Compound & Theory & Remark & Log10 of the forward rate constant in s⁻¹ (200 °C) & Log10 of the forward rate constant in s⁻¹ (300 °C) & Log10 of the forward rate constant in s⁻¹ (400 °C) & Log10 of the backward rate constant in s⁻¹ (300 °C, per site at unit coverages) \\
\hline
SiF* + * → F* + Si* on Ir(111), with * a surface site & harmonic transition-state theory on r2SCAN+rVV10//rev-vdW-DF2 & the same calculation in rev-vdW-DF2 missed its lab check on barriers & -11.0 & -6.8 & -3.9 & 11.2 \\